formula, symmetry, system, functional, result
InGaNAs, "P3m1, #156", -, DFT-PBE, density of states within about 0.4 eV of the Fermi level 0.119 states/eV per atom
Au2ZnSiO4, "P-3m1, #164", "neutral Zn-site vacancy (V_{Zn}), 32-atom cell", DFT-PBE, mean outward shift of the defect site's first shell of neighbours -0.006 Å; largest shift of a host atom 0.114 Å
HfSnS3Se, "P3m1, #156", "neutral S-site vacancy (V_{S}) (site 1 of 3), 24-atom cell", PBE+D3(BJ), calculated widest gap near the Fermi level 0.544 eV; calculated gap between filled and empty levels 0.544 eV
Sb2Se2Te, "R-3m, #166", "2D sheet, 2 layers", r2SCAN+D4, ionization energy 5.18 eV
GaAl4P5, "I-4, #82", -, SevenNet-l3i5+D3(BJ) (machine-learned potential), shear modulus (Hill average) 41.55 GPa; Young's modulus (Hill average) 108.4 GPa; elastic constant C11 137.9 GPa; elastic constant C12 63.73 GPa; elastic constant C13 75.45 GPa; elastic constant C33 126.2 GPa
MgSiN2, "R3m, #160", -, DFT (r2SCAN), volume 10.8 Å³ per atom
Al3BP4, P-43m, -, DFT-PBE, static dielectric constant 11.1
gamma-SnF2, -, "(001) face, 8.2 Å film", DFT-PBEsol, surface energy 0.08 J/m²
Au2SO4, "Fddd, #70", "2D sheet, 4 layers", PBE+D3(BJ), cleavage energy 0.33 J/m²
Al6GaBP8, "I-4m2, #119", "neutral Al-on-P antisite defect (Al_{P}) (next to 1 B), 32-atom cell", DFT-PBEsol, largest shift of a host atom 0.262 Å
ScInN2, R-3m, "(10-10) surface, 4.7 Å film", vdW-DF-C09, calculated band gap 0.00 eV
In8AlGa3P12, "P1, #1", -, PET-OMAD-S (machine-learned potential), longitudinal speed of sound in a polycrystal 5.030 km/s; transverse speed of sound in a polycrystal 2.722 km/s; elastic Debye temperature 315.5 K
Hf2TiCN2, "P3m1, #156", "(11-20) face, 4.7 Å film", DFT-PBEsol, work function 3.41 eV
Zr3CN, R3c, -, DFT (r2SCAN), lattice constant a 5.700 Å; lattice constant c 15.97 Å
Sb2Te3, -, "Br substituting for Te (6-fold site) in a sheet, 4.76% Br", DFT-PBE, height between the outermost atoms 7.398 Å; mean distance from the doped site to its 6 nearest neighbours 3.288 Å; change in area per atom 1.860 %
AlVSe4, I-4, "neutral Se vacancy, 30-atom cell", DFT-PBEsol, mean outward shift of the defect site's first shell of neighbours -0.313 Å; largest shift of a host atom 0.704 Å